Computed values

When splitting of CH$_2$CH* into CH$_2$* + CH* on the mixed nickel/silicon-terminated NiSi(111) surface is calculated with rev-vdW-DF2 (remark: the barrier may be too low, as DFT didn't follow the whole path), the C-C distance in the transition state (breaking bond) is 2.13 Å, the magnitude of the transition state's imaginary frequency (rigid slab) is 291 cm-1, the net Bader charge on the adsorbate in the transition state is -1.69 e and the zero-point correction to the forward barrier is -0.08 eV.